With PET-MAD-S 1.6 (machine-learned potential), we obtain for Li3MgSc4Pt4 in P-1, no. 2 a mean atomic volume of 17.4 Å³/atom.

With PBEsol, we obtain for GaAlB2P4 in Amm2 (remark: without LO-TO splitting) an ω_max(Γ) of 672 1/cm.

Calculations on Ti2Sn2PtS10 in P-3m1 with rVV10 yield a c33 of 38.19 GPa, a c44 of 11.22 GPa and an isotropic Poisson ratio (VRH) of 0.256.

With r2SCAN, we obtain for Ga2BP3 in Cmc21, no. 36 a mean atomic volume of 16.9 Å³/atom.

With MS2, we obtain for Mo2IrRh in P4/mmm, no. 123 (+2.4% (001) biaxial strain, out-of-plane dimension fixed) an electronic DOS in a window of about ±0.2 eV centered on the Fermi energy of 0.521 states/eV per atom, a mean magnitude of the group velocity on the Fermi surface of 6.799 10⁵ m/s, a strain energy of 36.01 meV atom⁻¹ and a half-trace of the in-plane stress tensor (compression negative) of 15.85 GPa.

With r2SCAN, we obtain for HgCd2STe2 in Cm a CBM effective mass of 0.06 m₀.

Calculations on BaAs2Sb in C2/m, no. 12 with HLE17 yield a hole conductivity effective mass (directional harmonic mean) of 1.071 m₀.

Calculations on MgCdZn4Se6 in Pmm2, no. 25 with HSE06 yield a calculated band gap of 2.29 eV.

With r2SCAN, we obtain for Al2C in P-3m1, no. 164 an a-axis length of 3.075 Å, a c of 4.486 Å, a mass per unit volume of 2.983 g/cm3 and a ⟨d_NN⟩ of 2.056 Å.

With r2SCAN, we obtain for ordered BiTe1.5S0.5 in P1, no. 1 a calculated band gap of 0.61 eV.

Calculations on BaAuMg2Si in I4mm, no. 107 (in the BaAuIn2Si lattice) with PBEsol yield an electronic DOS in a window of about ±0.2 eV centered on the Fermi energy of 0.408 states/eV per atom, a directionally averaged bare plasma frequency of 4.197 eV, an in-plane Drude plasma frequency of 3.727 eV, an unscreened plasma frequency along c of 5.006 eV, an orientationally averaged ρλ figure of merit of 18.45 10⁻¹⁶ Ω m² and a ρλ perpendicular to the c-axis of 20.37 10⁻¹⁶ Ω m².

Calculations on BaSn2 in Imma, no. 74 with PBEsol yield an electronic DOS in a window of about ±0.2 eV centered on the Fermi energy of 0.472 states/eV per atom.

With LDA, we obtain for ordered Cd0.5Zn0.5Se0.5Te0.5 in R3m, no. 160 a mean atomic volume of 27.8 Å³/atom.

Calculations on BaIrGe in P4/nmm, no. 129 (under biaxial strain of -3% in the (001) plane) with HSE06 yield an electronic DOS in a window of about ±0.2 eV centered on the Fermi energy of 0.522 states/eV per atom, a strain energy of 22.89 meV atom⁻¹ and a half-trace of the in-plane stress tensor (compression negative) of -4.127 GPa.

With PBEsol, we obtain for MgLaPt2Al2 in P-3m1 a mean atomic volume of 19.3 Å³/atom.

With GLLB-SC, we obtain for double perovskite Sr2AlTaO6 in Fm-3m, no. 225 (-2.4% [001] uniaxial strain) a calculated band gap of 6.21 eV.

With vdW-DF-C09, we obtain for ordered Zn0.5Cd0.5P2 in Pc, no. 7 a CdP2–ZnP2 mixing energy (Pna21 endmembers as reference) of 11.03 meV atom⁻¹.

With r2SCAN, we obtain for ordered Ga0.2Al0.8Sb in I-4, no. 82 a mean atomic volume of 29.3 Å³/atom.

Calculations on CaInAsO in P63mc, no. 186 with SevenNet-0 (machine-learned potential) yield a c44 of 21.11 GPa, an isotropic Poisson ratio (VRH) of 0.279, a longitudinal wave velocity of the polycrystalline aggregate of 3.970 km s⁻¹, an aggregate shear-wave velocity V_S of 2.199 km s⁻¹ and a Debye temperature from elastic wave velocities of 259.6 K.

Calculations on CaMgAl2 in Fm-3m, no. 225 (in the CaMgIn2 lattice) with r2SCAN yield a calculated band gap of 0.00 eV.

With PET-MAD-S 1.6+D3(BJ) (machine-learned potential), we obtain for ordered In0.5Al0.5P in P3m1, no. 156 (under biaxial strain of -1.5% in the (0001) plane) a strain energy of 5.450 meV atom⁻¹ and a half-trace of the in-plane stress tensor (compression negative) of -2.601 GPa.

Calculations on Pt2Cd2SSe3 in R3m with r2SCAN yield an electronic DOS in a window of about ±0.2 eV centered on the Fermi energy of 0.344 states/eV per atom.

Calculations on ordered Sn1.5Si1.5C in P3m1, no. 156 with r²SCAN+rVV10 yield a mean atomic volume of 18.1 Å³/atom.

With HSE06, we obtain for Ta2WSiC4 in P3m1, no. 156 (under biaxial strain of -1.6% in the (0001) plane) an electronic DOS in a window of about ±0.2 eV centered on the Fermi energy of 0.346 states/eV per atom, a strain energy of 7.360 meV atom⁻¹ and a half-trace of the in-plane stress tensor (compression negative) of -6.086 GPa.